Compound, Symmetry, System, Functional, Remark, Result
Ga4AlN3As2, Imm2, -, DFT (LDA), -, density of states within about 0.2 eV of the Fermi level 0.061 states/eV per atom
La2Y2Ge2O, I4/mmm, lattice fixed to that of La2Y2Sn2O, DFT-PBEsol, "doubtful: the average over energy may be far from the value at the Fermi level itself, and can even change the other way", density of states within about 0.2 eV of the Fermi level 1.087 states/eV per atom
ScInZn2Rh2O8, C2/m, -, evGW0@PBEsol, -, calculated band gap 2.01 eV
YLuPAsO8, I-4m2, -, r2SCAN+D3(BJ), -, formation energy -2.98 eV/atom
InAl3N4, P3m1, -, DFT-HSE06, -, calculated smallest direct gap 2.671 eV
LaCuZnGa2, I-4m2, -, DFT-r2SCAN, -, resistivity from phonons at 300 K (in the basal plane) 17.30 μΩ cm; resistivity from phonons at 300 K (along c) 14.20 μΩ cm; electron-phonon coupling constant λ 0.412; electrons' mean free path at 300 K 8.745 nm
In7As6Sb, R3m, -, PET-OMAD-S+D3(BJ) (machine-learned potential), -, elastic constant C44 20.81 GPa; Poisson's ratio (Hill average) 0.317; Vickers hardness (empirical estimate) 3.581 GPa; longitudinal speed of sound in a polycrystal 3.907 km/s; transverse speed of sound in a polycrystal 2.025 km/s; elastic Debye temperature 221.7 K
In7Zn2, P-31m, on the lattice of In7Pb2, vdW-DF-C09, without LO-TO splitting, highest zone-center phonon frequency 95 cm-1
D022 TaAl3, I4/mmm, -1% isotropic strain within the (001) plane, DFT-PBEsol, without LO-TO splitting, highest zone-center phonon frequency 375 cm-1
Sc3InGa2N6, P3m1, -, GW (G0W0@HSE06), -, calculated band gap 1.76 eV
TaBTe, R-3m, -, DFT (LDA), -, formation energy -0.55 eV/atom
SrBe2P2, P-3m1, -, PET-OMAD-S+D3(BJ) (machine-learned potential), -, elastic constant C44 52.74 GPa; Poisson's ratio (Hill average) 0.220; longitudinal speed of sound in a polycrystal 6.914 km/s; transverse speed of sound in a polycrystal 4.142 km/s; elastic Debye temperature 537.9 K